[transition-state theory on ωB97M-V//r2SCAN+rVV10] methylated a-SiO2 (SiOCH model) with 2.8 Si-CH3 and 1.4 OH per nm², reaction O-H* + Ge2H6 → O-GeH2(GeH3)* + H2, surface cell area 1.45 nm², p = 10 Pa (remark: r2SCAN+rVV10 missed its lab check on sticking probabilities; one patch of a glass that a learned potential made; the slab may have a lower form): log10 of the net rate per site in s⁻¹ at 150 °C, ignoring competing reactions = -19.4, log10 of the net rate per site in s⁻¹ at 250 °C, ignoring competing reactions = -15.7, log10 of the net rate per site in s⁻¹ at 350 °C, ignoring competing reactions = -13.1, log10 of the net rate per site in s⁻¹ at 450 °C, ignoring competing reactions = -11.2
[ωB97M-V/SMD//B3LYP-D4] third transition state for Si–N bond breaking in silicon nitride wet etching by aqueous HF (cluster model Si(NH2)2(OH)-NHSiH3), 3 further explicit waters, etchant at 1 mol/L, associative path; at this point: 3 H transfers: Si-N WBO (bond to leaving group) = 0.76, charge of the central Si in Knizia's intrinsic atomic orbital scheme = 1.77 e, net atomic charge of the leaving N from IAO population analysis = -1.18 e
[RPBE-D3//r2SCAN+rVV10] MoO2Cl2 adsorbed on Si(111), with one CH3 on each top Si atom, coverage 0.87 per nm², intact (remark: not checked against measurements; the gap nearly closes, so it's sensitive to the cell and method): E_slab+ads − E_slab − E_ads,free = -0.37 eV
[a collision-limit estimate on CCSD(T)//PBE0-D3(BJ)] gas-phase reaction VCl3(NHtBu) → VCl3 + NHtBu (remark: not checked against measurements; the program warned about an electronic state): upper bound on log10(k∞/s⁻¹) at 200 °C = -16.1, upper bound on log10(k∞/s⁻¹) at 300 °C = -9.8, upper bound on log10(k∞/s⁻¹) at 400 °C = -5.4
[r2SCAN+rVV10] clean monoclinic HfO2(-111) surface, surface Hf atom (bonded to 6 O, and to O of the adsorbate; 0.8 Å below the adsorbate-free surface's top heavy atom; one of 2 alike) beside reacted H2O2 (split into HO2 (on Hf) and H (on O)), adsorbate coverage of 0.76 per nm² (remark: other products may be lower): d_min(Hf–O) = 1.97 angstrom, max. Hf-O bond distance = 2.35 angstrom, hafnium–oxygen bond distance to the adsorbate = 2.34 angstrom
[HSE06 ΔSCF on r2SCAN geometries] a-InGaZnO4 obtained at a quenching rate of 270 K ps⁻¹, In atom (with a share of the trapped electrons; neighbours O at 2.10, 2.19 and 2.23 Å; nearest metal Zn at 2.65 Å; 2.6 Å from the defect) at interstitial H (charge -1; as a hydroxyl; nearest metals Ga at 2.4 Å, In at 2.6 Å, In at 2.6 Å, Zn at 3.0 Å and Ga at 3.2 Å) (remark: not checked against measurements; a learned potential made the glass; it may ionize in a larger cell; metals trap two of the electrons, and in HSE06 such forms are almost never as stable as charge +1; includes a lasting rearrangement of the glass; without the cell's charged background, about 0.2 eV higher per unit of positive charge): In 3d BE shift vs. mean In BE of the defect-free film = -0.91 eV
[r²SCAN] c-indium oxide, Be–vacancy pair moving on the In sublattice, path: the lowest for long-range travel, charge -4 (remark: the pair may not be bound; a rival form or path lies close; not checked against measurements): activation volume for migration (positive when the barrier increases with pressure) = 0.9 Å3, strain derivative of the migration barrier for biaxial strain in the (001) plane (tensile positive), minimum over orientations = -68 meV/%, rate of change of the diffusion barrier with equibiaxial tensile strain in the (001) plane, highest value over orientations = 102 meV/%, minimum strain derivative of the migration barrier over orientations, uniaxial stress along [110] (tensile strain positive) = -83 meV/%, maximum strain derivative of the migration barrier over orientations, uniaxial stress along [110] (tensile strain positive) = 43 meV/%
[r2SCAN+rVV10//rev-vdW-DF2] Rh3Si4 (Pnma, no. 62) (remark: not checked against measurements): free energy of formation at 200 °C from harmonic phonons = -0.739 eV atom⁻¹, free energy of formation at 300 °C from harmonic phonons = -0.739 eV atom⁻¹, free energy of formation at 400 °C from harmonic phonons = -0.739 eV atom⁻¹
[PBEsol + Landauer transport] C interstitial at the (011) twin boundary of MnP-type NiSi, 1.51 solute atoms/nm² (remark: the same calculation in r2SCAN missed its lab check on pure metals' clean boundaries; may not be converged): additional specific resistance due to the solute = -0.17 fΩ m², resistance–area product (RA) = 1.61 fΩ m², mean electron reflection probability = 47.9 %, ballistic Landauer conductance per unit area = 0.2971 ×10¹⁵ S/m²
[ωB97X-D3(BJ)] gaseous GeCl3(OMe)⁺, doublet, cation of: trichloro(methoxy)germane: E_ZPE = 1.186 eV
[rev-vdW-DF2//r2SCAN+rVV10] bare ruthenium(0001), reaction Ta(NMe2)5 → C10H29N5Ta* + H* (by C-H scission; Ta(NMe2)5 = pentakis(dimethylamido)tantalum) at a full inhibitor layer of acetylacetone (enol) (bound by Hacac → C5H7O2* + ½ H2; 2.5 per nm²), 1.57 nm² surface unit cell (remark: not checked against measurements): ETS − E(separated reactants) = 0.40 eV, transition-state energy relative to the adsorbed state = 1.31 eV, increase in TS energy caused by the inhibitor, relative to the uninhibited surface, each at its best site = 1.86 eV
[rev-vdW-DF2] coherent epitaxial Nb film on Pt(111) (remark: the same calculation in r2SCAN+rVV10 missed its lab check on wetting): layer 1 addition energy per atom, relative to the equilibrium bulk metal (negative: wets) = -0.13 eV, layer-resolved formation energy per atom, ML 2, relative to unstrained bulk metal = 0.01 eV, layer-resolved formation energy per atom, ML 3, relative to unstrained bulk metal = 0.24 eV, surface energy change Δγ at 1 ML, with the film metal referenced to its bulk = -0.32 J/m2, burial energy per atom of the first monolayer, below the substrate's top layer = -1.35 eV
[rev-vdW-DF2 on r2SCAN+rVV10 geometries] a-SiOCN (11 at.% H, Si40O40N18C10H14 supercell), reaction Si-N + HCl → Si-Cl + H-N of one molecule with one Si-N bond, cleavage of one typical 1.72 Å bond between the attacked Si (bonded to 2 O, 2 N) and N (bonded to 3 Si, at 122° and 127° to the cleaved bond) (remark: barely checked against measurements; the glass is a bond-switching model; probably about 0.2 eV too low, to judge by coupled cluster on molecules; the attacked bond doesn't fully break): ΔE‡ (relative to the separated gas molecule and glass) = 1.44 eV, ETS − E(lowest state of the molecule beside the bond) = 0.83 eV
[r²SCAN] L11 PtCu (remark: not checked against measurements): ballistic-limit conductance per cross-sectional area, current crossing the (0001) plane = 0.506 ×10¹⁵ S/m², ballistic-limit conductance per cross-sectional area, current crossing the (10-10) plane = 1.00 ×10¹⁵ S/m², ballistic-limit conductance per cross-sectional area, current crossing the (11-20) plane = 1.04 ×10¹⁵ S/m², ballistic-limit conductance per cross-sectional area, current crossing the (10-11) plane = 1.01 ×10¹⁵ S/m², average Sharvin conductance per unit area over all plane orientations = 0.907 ×10¹⁵ S/m²
[r²SCAN] nitrogen-doped polar orthorhombic Hf0.5Zr0.5O2 (space group Pca2_1), N on 3.12% of anion sites, compensating V_O on 1.56% of O sites, film orientation (001), 0% biaxial strain, Hf16Zr16O61N2 simulation cell, one quasi-random structure (remark: not checked against measurements): a-axis lattice constant = 5.262 angstrom, lattice constant b = 5.053 angstrom, c-axis lattice parameter = 5.095 angstrom
[ωB97M-V/SMD//B3LYP-D4] second transition state in the aqueous oxidation of the Si-H bond of Si-H at a corner of a ten-atom cage cut from silicon and capped with H, as on a (111) face (a cluster model of silicon) by HO2⁻, 3 further explicit waters, etchant at 1 mol/L, multistep oxidation; at this point: H-O forms, Si-H breaks and O-O breaks (remark: probably too high, as this functional overestimates saddles with a long O-O bond): Si-H WBO (bond to leaving group) = 0.59, charge of the central Si in Knizia's intrinsic atomic orbital scheme = 0.43 e, net atomic charge of the leaving H from IAO population analysis = -0.08 e
[optB88-vdW//r2SCAN+rVV10] TiN(100) (clean surface), reaction InCp → In* + C5H5* (InCp = (cyclopentadienyl)indium), 1.16 nm² surface unit cell (remark: r2SCAN+rVV10 missed its lab check on barriers; a lower path may exist; its electronic state is in doubt): transition-state energy relative to the adsorbed state = 0.41 eV
[ωB97M-V/C-PCM//B3LYP-D4] the aqueous cleavage of the Si-O bond of Si(OH)F2-OSi(OH)3 (a cluster model of SiO2) by acid hydrolysis with H3O⁺, 3 further explicit waters, etchant at 1 mol/L, associative path (remark: this method missed its lab check; probably too high, as the hydronium must stay beside the bond): reactant-complex free energy at 25 °C, referenced to the free reactants = 31.4 kJ mol⁻¹, G_rel of the 1st TS (forming Si–O bond, 25 °C, zero at separated reactants) = 55.1 kJ mol⁻¹, Gibbs free energy at 25 °C of adduct intermediate Int1 referenced to the infinitely separated reactants = 53.1 kJ mol⁻¹, Gibbs free energy of the second transition state (H transfer) relative to the separated reactants at 25 °C = 82.7 kJ mol⁻¹, ΔG(IM2) relative to isolated reactants (adduct, T = 25 °C) = 77.3 kJ mol⁻¹, ΔG(separated reactants → H-transfer TS3) at 25 °C = 79.7 kJ mol⁻¹
[B2GP-PLYP-D3(BJ)//ωB97X-D3(BJ)] reaction Al(CF3)Cl(g) + e⁻ → AlCl(g) + CF3⁻(g) (remark: not checked against measurements): thermochemical threshold at 0 K = -0.41 eV
[DD-RSH-CAM] rutile (titanium dioxide), Ru in an interstitial position (remark: a lower state may be missing; less sure for a partly filled d or f shell; this method missed its lab check): (5+/4+) defect level above the top of the valence band = 1.57 eV, (5+/4+) defect level below the bottom of the conduction band = 2.50 eV, (4+/3+) defect level above the top of the valence band = 2.17 eV, (4+/3+) defect level below the bottom of the conduction band = 1.90 eV, (3+/2+) defect level above the top of the valence band = 2.41 eV, (3+/2+) defect level below the bottom of the conduction band = 1.67 eV
[transition-state theory on HSE06-D3(BJ)//r2SCAN+rVV10] Cu2O(100) with 5.6 bridging OH per nm² (a model of copper's native oxide), TiCl4 adsorbed, 1.43 nm² cell (remark: not checked against measurements; includes a rearrangement of the surface): kB T² d ln k_des/dT for molecular desorption at 250 °C = 1.15 eV, log10 of the rate coefficient for molecular desorption in s⁻¹ at 150 °C = 2.9, log10 of the rate coefficient for molecular desorption in s⁻¹ at 250 °C = 5.5, log10 of the rate coefficient for molecular desorption in s⁻¹ at 350 °C = 7.3, log10 of the rate coefficient for molecular desorption in s⁻¹ at 450 °C = 8.5
[ωB97M-V/SMD//B3LYP-D4 with no outer waters] reaction of [Ga(NO3)(H2O)5]²⁺ with NO3⁻ in water to give [Ga(NO3)2(H2O)4]⁺ and H2O, ligand, in any protonation state: nitrate (remark: this method missed its lab check; the method's mean absolute error on like measurements is 8.1 log units): log K for binding at 25 °C = 1.7, standard Gibbs energy of reaction (ΔrG°) at 25 °C = -9.5 kJ mol⁻¹
[ωB97M-V/C-PCM//B3LYP-D4] the aqueous cleavage of the Ge-Ge bond of GeH(GeH3)2-GeH3 (a cluster model of germanium) by F⁻, 3 further explicit waters, etchant at 1 mol/L, direct path with no adduct (remark: this method missed its lab check): reactant-complex free energy at 25 °C, referenced to the free reactants = 47.5 kJ mol⁻¹, free energy ΔG at 25 °C of the first activated complex, in which Ge-F forms as Ge-Ge breaks, taking the separated reactants as zero = 135.3 kJ mol⁻¹, relative free energy of the post-cleavage intermediate carrying a new group on its center (25 °C, sum of isolated reactants set to zero) = 134.3 kJ mol⁻¹, ΔG(TS2, Ge–O formation + H transfer) vs. separated reactants at 25 °C = 154.7 kJ mol⁻¹, Gibbs energy ΔG of the post-reactive complex relative to the reactants at infinite separation (25 °C) = 75.6 kJ mol⁻¹
[r2SCAN+rVV10] clean (110) surface of molybdenum, surface Mo atom (bonded to 10 Mo, and to O of the adsorbate; 0.1 Å above the adsorbate-free surface's top heavy atom; one of 2 alike) beside intact adsorbed CO2, adsorbate coverage of 0.89 per nm² (remark: at best metastable, as a reacted form is lower): shortest Mo-Mo bond distance = 2.61 angstrom, max. Mo-Mo bond distance = 3.21 angstrom, molybdenum–oxygen bond distance to the adsorbate = 2.15 angstrom
[r2SCAN+rVV10] adsorbate-free hexagonal La2O3(0001) surface, top La atom (originally bonded to 6 O) carrying 3 HCOO (the surface has 3 H on its O atoms), surface unit cell of 1.20 nm²: atoms-in-molecules (AIM) Bader charge of La = 2.17 e, total Bader charge of the ligands = -2.50 e, outward relaxation of the La atom = 0.17 angstrom, shortest bond length between the La atom and the surface = 2.33 angstrom, number of remaining La–surface bonds = 5
[r2SCAN on r2SCAN+rVV10 geometries] clean (100) surface of germanium with p(2×2) ordering of buckled dimers, Cl atom (in Cl3Hf; bonded to Hf, and to Ge of the surface) of the adsorbed product of the step HfCl4 → HfCl3* + Cl*, adsorbate coverage of 0.78 per nm² (remark: the product may have lower forms): initial-state Bader charge of Cl (no core hole) = -0.61 e, net Bader charge of the core-ionized chlorine atom, core-hole charge included = 0.01 e, adsorbate's uptake of Bader electrons in response to core ionisation (overstates the charge transfer) = 0.37
[rev-vdW-DF2] *CH3NH2 → *CH2NH2 + *H on the Hf/N-terminated HfN(100) facet (remark: not checked against measurements; the program warned about an electronic state): energy of reaction with all species adsorbed separately = -0.07 eV
[RPBE on rescaled r2SCAN geometries] trinickel silicide (Pm-3m, no. 221), neutral Ni-site vacancy, Ni chemical potential set to that of the pure element (remark: not checked against measurements): defect formation energy = 1.45 eV
[TASK] a-HfO2/a-InGa3Zn2O8 interface with a nearby oxygen vacancy, 4-coordinated site (all Hf) in amorphous HfO2, 5.5 Å away from interface 2 (remark: one site in one model; one charge is only metastable; the same calculation in HSE06 missed its lab check): +1/0 trap level above the valence band edge of amorphous InGa3Zn2O8 = 3.13 eV
[transition-state theory on HSE06-D3(BJ)//r2SCAN+rVV10 with a ωB97M-V cluster correction] otherwise H-terminated Si(001)-(2×1) with nonrebonded SB steps, reaction Br* + H* → HBr(g) (recombinative desorption) at two neighbouring atoms of a step's edge (Ge-Br and Ge-H), surface cell area 4.73 nm² (remark: r2SCAN+rVV10 missed its lab check on barriers; a spin crossing wasn't calculated; a state with two lone dangling bonds may have a lower, spin-polarized form; the products lie above the transition state; the saddle may be that of another motion): log10 of k in 1/s for the activated step at a temperature of 400 °C = -6.0, log10 of k in 1/s for the activated step at a temperature of 600 °C = -1.6, log10 of k in 1/s for the activated step at a temperature of 800 °C = 1.2, log10 of k in 1/s for the activated step at a temperature of 1000 °C = 3.1
[binary-encounter-Bethe (BEB) theory on Hartree-Fock orbitals with an ωB97M-V threshold] gaseous SiF(OEt), name: ethoxofluorosilicon (remark: not checked against measurements): total electron ionization (EI) cross-section maximum = 10.1 Å², peak position of the electron-impact ionization cross section = 84 eV
[r2SCAN+rVV10] polar orthorhombic (Pca21) ZrO2 with Sc on 3.12% of the cation sites and F on 1.56% of the anion sites, stress-free, one quasi-random Zr31ScO63F cell (remark: not checked against measurements): a-axis lattice constant = 5.269 angstrom, lattice constant b = 5.059 angstrom, c-axis lattice parameter = 5.085 angstrom